| compound | system | theory | remark | result |
|---|---|---|---|---|
| largely disordered Au3Re on top of amorphous ZrO2, with 7 O/nm² at the interface | - | DFT-r2SCAN | a learned potential made the glass | vacuum WF of the gate electrode with the dielectric removed 6.106 eV |
| Sc4C3(110)/In4Sn3O12(001) stack | - | r²SCAN+rVV10 with HSE06 band edges | - | barrier height for holes going from Sc4C3 to In4Sn3O12 3.38 eV; barrier height for electrons going from In4Sn3O12 to Sc4C3 1.57 eV |
| Pnma PtSi(011) on Fd-3m LaRu2(100) | - | r²SCAN+rVV10 | - | work of separation 3.30 J/m^2; shortest distance across the interface 2.31 Å; Φ(PtSi) − Φ(LaRu2) 2.42 eV |
| interfacial phosphorus impurity on germanium lattice sites, Y3Ge5(0001) on Ge(111) | 1.2×10¹⁴ atoms/cm² | DFT-r2SCAN | an idealized interface; this method failed its lab check | E(impurity at interface) − E(impurity in bulk Ge) -0.58 eV; interfacial segregation energy relative to bulk Y3Ge5 0.48 eV; dopant energy difference (Y3Ge5 interior minus Ge interior) -1.06 eV |